Crystal	Space group	Method	a-axis lattice constant [Å]	b [Å]	c [Å]	Density [g cm⁻³]	Mean nearest-neighbor separation [Å]	Cell angle beta (conventional cell) [degrees]
In<sub>4</sub>P<sub>3</sub>As	Cm, monoclinic	DFT (r2SCAN)	15.61	4.204	7.277	4.931	2.567	117.8